Formula; Theory; Remark; Segregation energy from the energetically most favorable site in bulk tungsten (negative if exothermic) [eV]
diffusive transport of nitrogen along the Σ5[001](210) symmetric tilt GB in tungsten (bcc); PBEsol; the same calculation in r2SCAN missed its lab check; -2.84